First-principles data

Zr6MoAg (I4/mmm)
functional: r2SCAN
spectral width of the indefinite-permittivity range: 0.00 eV
absorptive part ε_2 of the interband dielectric function averaged from 800 to 2500 nm: 49

HoFe2B2 (I4/mmm)
functional: r2SCAN
spectral reflectance R(λ) at 450 nm: 47 %
spectral reflectance R(λ) at 550 nm: 50 %
spectral reflectance R(λ) at 633 nm: 49 %
spectral reflectance R(λ) at 650 nm: 49 %

Mg2FeO4 (Cmmm)
functional: r2SCAN+U shifted to the HSE06 gap
n (E ∥ a, λ = 589 nm): 2.05
b-axis refractive index at 589 nm: 2.15
refractive index at 589 nm for light polarized along c: 2.41

Ba3MoO6 (P21/c)
functional: r2SCAN + spin-orbit coupling
SOC-induced valence-band spin splitting: 0.00 meV
VB spin-splitting coefficient α: 0.00 eV Å
spin-orbit-induced spin splitting in the conduction band: 0.00 meV
k-linear conduction-band spin-splitting coefficient: 0.00 eV Å